Simulation summary

La2ZnPdO6 (P21/c) / r²SCAN / max. principal κ$_L$ (300 K, BTE, r2SCAN) 4.30 W/(m·K)
Tm5Ti3N8 (R-3m) / r²SCAN / volume per atom 11.9 Å³ per atom